Crystal, Symmetry, System, Method, Remark, Result
Mn2Co3Al intermetallic, P-3m1, -, r²SCAN, the magnetic order is undecided, largest atom-resolved magnetic moment 2.91 μ_B; Js 1.37 T; modulus of the electron spin polarization P(EF) 88 %; energy change from FM to the most stable non-FM ordering 2 meV per magnetic atom
Sc4InN3 (scandium indium nitride), P6_3/mmc, -, GGA-PBEsol, -, compression modulus 142 GPa
AgPdO2, Pmmm, "neutral O vacancy, O-rich", r²SCAN, -, defect formation enthalpy ΔHf 1.94 eV
BaGaAlO4, C2, -, r²SCAN, -, elastic shear modulus 39 GPa; Young's modulus 100 GPa
Li2TeO4, P4_122, (100) surface plane, band alignment in G0W0 (on r2SCAN's bands), -, ionisation energy of the most stable surface (G₀W₀) 8.48 eV; electron affinity from one-shot GW 2.88 eV
CuMg2GaS4 (copper magnesium gallium sulfide), I-42m, -, r2SCAN+rVV10, -, compression modulus 72 GPa
Sc2TeSe, R-3m, -, r²SCAN, -, average volume per atom 22.9 Å³ per atom
Hg8Bi, P-1, -, DFT-LDA, -, magnetic moment per atom 0.00 Bohr magnetons per atom
MnRu6Al5 intermetallic, Cmmm, (010) surface plane, r²SCAN, "on (010), O next to Al and Ru, H to Ru", dissociative chemisorption energy of H2O with fragments on neighbouring sites at the r²SCAN level -1.50 eV
Hg7In32WSe24 (mercury indium tungsten selenide), P1, -, r2SCAN+rVV10, -, E_f -0.36 eV/atom
Cu2HgSiS4, Pmn21, -, DD-r2SCANH with spin-orbit coupling, -, calculated band gap Eg 1.58 eV
Zr4ON3, Cmmm, -, r²SCAN, -, elastic shear modulus 131 GPa; Young's modulus 332 GPa
Fe7Al intermetallic, I4/mmm, -, r2SCAN+rVV10, -, compression modulus 178 GPa
Y4Mo4O11, Pbam, -, r²SCAN, -, crystal density 6.36 g/cm3; E_hull (compound itself excluded from the hull) -43 meV/atom; E_coh per atom 6.65 eV/atom
Cd(SeH)Br, P6_3mc, -, r2SCAN+rVV10, -, average volume per atom 23.3 Å³ per atom
CaNi2Zn3 intermetallic, P6/mmm, -, r²SCAN, -, compression modulus 98 GPa
Co8Rh15MoS32 (cobalt rhodium molybdenum sulfide), R-3m, -, r²SCAN, -, average volume per atom 17.0 Å³ per atom
TiVO3 (titanium vanadium oxide), R3c, (01-12) surface plane, r2SCAN+U+rVV10, may be polar, E_surf 1.68 J/m²
Y16VRh15, Fm-3m, -, r²SCAN, -, E_f -0.81 eV/atom
Hf3ZrO8, P-1, -, r²SCAN, -, elastic shear modulus 100 GPa; Young's modulus 258 GPa
BaCd2O3 (barium cadmium oxide), P-3m1, -, r²SCAN, -, crystal density 7.42 g/cm3; E_hull (compound itself excluded from the hull) 120 meV/atom; E_coh per atom 3.77 eV/atom
NaTbZnSe3, Cmcm, -, HSE, 4f levels left out, calculated band gap Eg 2.90 eV
SrMg4Pd intermetallic, Pmma, -, r²SCAN, -, compression modulus 38 GPa
Y7ScO12 (yttrium scandium oxide), C2/c, -, r²SCAN, -, elastic shear modulus 67 GPa; Young's modulus 176 GPa